With r²SCAN, we obtain for Li hopping between interstitial positions in diamond-cubic silicon (1+ charge state) a ΔE_m for 3D migration of 0.65 eV.

With r²SCAN, we obtain for Pt migration by the interstitial mechanism in Al2O3 (C2/m) (θ-phase, charge 0) an E_m along [0 1 0] of 0.94 eV, a (2 0 -1) in-plane migration barrier (upper bound) of 3.02 eV and a three-dimensional diffusion barrier (upper limit) of 3.46 eV.

With RPA+ on r2SCAN's orbitals, we obtain for He hopping between interstitial positions in zinc-blende boron nitride (neutral charge state) (remark: this method missed its lab check) a ΔE_m for three-dimensional migration of 2.39 eV.

With HSE, we obtain for Ta migration by the interstitial mechanism in SnO (P4/nmm) (tetragonal, charge +2, unpaired electrons: 1) (remark: r2SCAN's barrier changed by +0.33 eV from the smaller supercell to the larger, so it may not be converged in the cell's size; In r2SCAN a form with the displaced host atom further from the guest, or the host further rearranged, lies up to 0.5 eV below the lowest compact form) a (0 0 1) in-plane migration barrier of 1.86 eV.